baddeleyite (ZrO2), V_O-Sc_Zr pair, charge +2, spin 1/2, on the O site with 3 Zr at a mean 2.09 Å, about C1 symmetry, nucleus: Zr with 7 O at 2.05 to 2.36 Å, 2.36 Å from the atom with the most spin
functional: PBEsol on HSE06 geometries
remark: the isotropic part is numerically unsure by about 3 MHz; the isotropic part lacks core polarization
isotropic ⁹¹Zr hyperfine coupling a: 6.54 MHz